{"compound": "Ru(0001)-(1×1)-H with H in all fcc hollows", "system": "surface Ru atom (bonded to 3 H and 9 Ru, and to Ga of the adsorbate; 0.1 Å above the adsorbate-free surface's top heavy atom) beside intact adsorbed GaCl3, θ = 0.99 nm⁻²", "method": "r²SCAN+rVV10", "bond length Ru-H [Å]": 1.77, "shortest bond length Ru-Ru [Å]": 2.69, "longest bond length Ru-Ru [Å]": 2.72, "bond length Ru-Ga (to the adsorbate) [Å]": 2.74}